Simulation summary

Task: estimate the DFT-r2SCAN result for cubic Laves phase Al2Tb.
Answer: width of the photon-energy interval showing hyperbolic behaviour 0.00 eV, CIELAB chroma C*ab 6, color coordinate L* 83.2, a* (CIE 1976 L*a*b*) -2, color coordinate b* 6 and lowest plasma energy ħω_p over all polarisations 3.62 eV

Task: estimate the r2SCAN+rVV10 result for the (116) Ga2InPd7 surface (I4/mmm, tetragonal).
Answer: work function Φ 4.79 eV

Task: estimate the DFT-r2SCAN result for BaCuF7In (C2/c, monoclinic) (remark: with a line 97% as strong at 371 cm⁻¹).
Answer: frequency ω of the phonon with the highest infrared intensity 516 cm-1

Q: What does DFT-r2SCAN give for SiTa2V3 (P63/mmc, hexagonal)?
A: The calculated bandgap energy is 0.00 eV.

Task: estimate the HSEsol result for Pb2TeBr2 (C2/m).
Answer: formation energy from the elements -0.69 eV atom⁻¹

Q: What does Boltzmann equation in r2SCAN+U give for BaO6W2 (C2/m, monoclinic)?
A: The κC/(κP + κC) at T = 300 K (r2SCAN+U phonon BTE) is 6.09 % and the mean fractional phonon linewidth ⟨Γ/ω⟩ at T = 300 K from r²SCAN+U is 2.3 %.

Task: estimate the DFT-r2SCAN result for Re3Fe (P63/mmc).
Answer: shear elastic modulus 130 GPa and Young's modulus 344 GPa

Task: estimate the DFT-r2SCAN result for D019 Fe3Ga (P63/mmc).
Answer: formation energy from the elements -0.09 eV atom⁻¹

Task: estimate the r2SCAN+rVV10 result for the (001) MoO12Se3Y2 surface (P-1, triclinic).
Answer: E_surf 0.53 J m⁻²

Task: estimate the DFT-PBEsol result for MgTe3Zn2 (Cc, monoclinic) (temperature: 300).
Answer: lattice thermal conductivity along the most conductive direction at 300 K from the Boltzmann transport equation with PBEsol 10.81 W/(m·K), average lattice thermal conductivity of the isotopically pure crystal at 300 K (BTE, PBEsol) 10.23 W/(m·K), relative contribution of four-phonon processes to the scattering of heat-carrying modes at 300 K, from the Boltzmann transport equation with the PBEsol functional 25.0 %, MFP above which phonons contribute half of κL at 300 K from the Boltzmann transport equation with PBEsol 349.3 nm, lattice thermal conductivity along the a axis at 300 K from the Boltzmann transport equation with the PBEsol functional 10.43 W/(m·K) and lattice thermal conductivity along the b axis at 300 K from the Boltzmann transport equation with PBEsol 9.22 W/(m·K)

Task: estimate the DFT-HSE06 result for chalcopyrite As2GeMg.
Answer: a-axis lattice thermal conductivity at 300 K (BTE, HSE06) 14.98 W/(m·K), κph,b (300 K, HSE06 BTE) 14.98 W/(m·K), phonon thermal conductivity along c at 300 K from Boltzmann transport calculations with the HSE06 hybrid functional 17.21 W/(m·K), Λ at κ_cum/κL = 0.5 (HSE06 phonon BTE, 300 K) 175.4 nm, direction-averaged LTC in the isotopically pure limit at 300 K (phonon BTE at the HSE06 level) 16.09 W/(m·K) and four-phonon scattering rate normalized to the total rate for heat-carrying phonons at 300 K (BTE at the HSE06 level) 9.9 %

Task: estimate the DFT-r2SCAN result for the (10-10) surface of Na2Se2 (P63/mmc).
Answer: VBM depth below vacuum 3.60 eV

Q: What does DFT-r2SCAN give for Ba5In2Sb6 (Pbam)?
A: The shear elastic modulus is 21 GPa and the Young's modulus is 51 GPa.

Q: What does DFT-r2SCAN give for AgMg2InSe4 (Pmn21) (temperature: 300)?
A: The lattice thermal conductivity κL in the c direction at 300 K from the phonon BTE with the r2SCAN functional is 1.79 W/(m·K).

Q: What does a photodiode's simulation (drift-diffusion, with HSE06's gap and AMSET on r2SCAN's bands) give for BaCa2MgO8Si2 (P-3, trigonal) (remark: for evenly absorbed light, since the calculation absorbs none)?
A: The PD bandwidth is 0.17 GHz and the J_sat is 68.3 A/cm².

Q: What does rev-vdW-DF2 give for Au2O7Se2 (Pba2, orthorhombic)?
A: The magnetization M is 0.00 μ_B/atom.